Calculated properties

| compound | space group | case | functional | theoretical widest band gap in the vicinity of the Fermi level [eV] | theoretical energy of the lowest unoccupied state relative to the highest occupied state [eV] |
|---|---|---|---|---|---|
| orthorhombic Hg3ZnS2Se2 | Pmm2 | neutral Se vacancy, supercell of 32 atoms | MS0 | 0.798 | 0.798 |
| cubic FrSrF3 | Pm-3m | neutral Sr vacancy, supercell of 35 atoms | SOGGA | 5.910 | 0.000 |